First-principles data

## SnGeS2Se2, sheet, -2% uniaxial strain along a shortest lattice vector
PBEsol results
energy relative to the unstrained cell: 3.337 meV/atom
uniaxial stress, positive in tension: -1.506 N/m

## Bi₂V₂SrO₇ (space group R32)
PBE+U results
volume: 19 Å³/atom

## Pb₂MgSr₂O₇ (space group P4̄2₁m)
r2SCAN results
computed smallest direct gap: 1.794 eV

## B2 AlRu (space group Pm-3m)
PET-OMat-S (machine-learned potential) results
longitudinal speed of sound in a polycrystal: 6.418 km/s
transverse speed of sound in a polycrystal: 3.498 km/s
elastic Debye temperature: 487.0 K